Calculated properties

r²SCAN gives Ge on the Zr site neighboring Ti on the Zr site in m-ZrO2 (defect charge of 0) a net Bader charge of one oxygen atom located 1.2 Å from the centre of the defect of -1.30 e, a q_Bader(O) for one atom 2.1 Å from the defect center (lower of 2 distinct values at this distance) of -1.30 e, a Bader charge on a single O atom at 2.1 Å from the defect centre, the higher of 2 distinct values there of -1.24 e, a net Bader charge of one oxygen atom located 2.3 Å from the centre of the defect of -1.26 e, a net Bader charge of one oxygen atom located 2.7 Å from the centre of the defect of -1.33 e and an average Bader charge of 2 O atoms 2.9 Å from the defect center of -1.33 e.

r²SCAN gives Sc on the Mg site neighboring a vacancy on the O sublattice in MgO [Fm-3m, #225] (charge +1, atom: O with 1 Sc at 2.10 Å and 5 Mg at 2.13 to 2.14 Å, 2.1 Å from the defect) an O Bader charge q (ground state) of -1.61 e and an O Bader charge variation ΔQ with respect to the perfect lattice of 0.06 e.

r²SCAN gives F on the O site neighboring In on the Hf site in m-HfO2 (O site (3 × Hf, 2.04–2.14 Å), q = -2) a net Bader charge of one oxygen atom located 3.2 Å from the centre of the defect of -1.27 e, a net Bader charge of one hafnium atom located 3.3 Å from the centre of the defect of 2.66 e, a net Bader charge of one oxygen atom located 3.6 Å from the centre of the defect of -1.34 e, a net Bader charge of one oxygen atom located 3.7 Å from the centre of the defect of -1.29 e, a net Bader charge of one oxygen atom located 4.0 Å from the centre of the defect of -1.32 e and an average Bader charge of 2 O atoms 4.1 Å from the defect center of -1.34 e.

r²SCAN gives an O atom (bonded to 4 Al at 1.78 to 2.16 Å; 5.2 Å into the amorphous Al2O3 from the electrode's outer plane) in a stack of amorphous Al2O3 capacitor with TaN(001) electrodes (remark: one small model of the interface; the stack has a lower, rebuilt form) a ground-state QTAIM charge of O of -1.74 e and an electron gain on the core-hole atom in bands within about 1 eV of the Fermi level of 0.00.

r²SCAN gives Hf on the Y site neighboring N on the O site in bixbyite Y2O3 (Y site (6 × O, 2.25–2.33 Å), q = 0) a net Bader charge of one oxygen atom located 3.1 Å from the centre of the defect of -1.45 e, a net Bader charge of one oxygen atom located 3.4 Å from the centre of the defect of -1.46 e, a net Bader charge of one yttrium atom located 3.6 Å from the centre of the defect of 2.20 e, a net Bader charge of one oxygen atom located 3.6 Å from the centre of the defect of -1.46 e, a net Bader charge of one oxygen atom located 3.7 Å from the centre of the defect of -1.47 e and a net Bader charge of one yttrium atom located 3.8 Å from the centre of the defect of 2.20 e.

r²SCAN predicts that Zn on Cu's site next to interstitial H in Cu2O [Pn-3m] (charge 0, atom: O with 3 Cu at 1.82 to 1.92 Å and 1 Zn at 1.95 Å, 1.9 Å from the defect) has an O Bader charge q (ground state) of -1.14 e and an O Bader charge variation ΔQ with respect to the perfect lattice of -0.04 e.

r2SCAN on r2SCAN+rVV10 geometries gives an O atom (bonded to C, and to Ga of the surface) of intact adsorbed Mo(CO)6 on bare GaN(10-10) surface (surface concentration Γ = 1.01 nm⁻²) a ground-state QTAIM charge of O of -1.23 e, a Bader charge of O with the core hole (hole charge included) of -0.75 e and a Bader electron gain ΔN of the adsorbate in response to core ionization (overestimates the transferred charge) of 0.36.

r2SCAN on r2SCAN+rVV10 geometries gives an O atom (bonded to C; O-C 1.13 Å) of intact adsorbed Mo(CO)6 on clean (0001) surface of β-Si3N4 (surface concentration Γ = 0.67 nm⁻²) (remark: the surface is metastable, as it has a lower form; at best metastable, as a reacted form is lower; less sure, as electrons probably drifted into a level that the hole pulls down) a Bader charge of O with the core hole (hole charge included) of -0.66 e and a Bader electron gain ΔN of the adsorbate in response to core ionization (overestimates the transferred charge) of 0.38.